Q: What does r2SCAN give for a (11-24)-oriented CuCaP surface [P6_3/mmc]?
A: The surface energy is 1.04 J/m².